## Cs3Dy2YS6 (#12)
r2SCAN+rVV10 results
energy offset between the first and second valence bands: 0.00 eV

## Tb4Si2O7S3 (#141)
r2SCAN results
energy offset between the first and second valence bands: 0.00 eV

## Cu2HgSiTeS3 (Cm)
r2SCAN results
energy offset between the first and second valence bands: 0.00 eV

## C13H18N2OS (#9)
r2SCAN+rVV10 results
energy offset between the first and second valence bands: 0.04 eV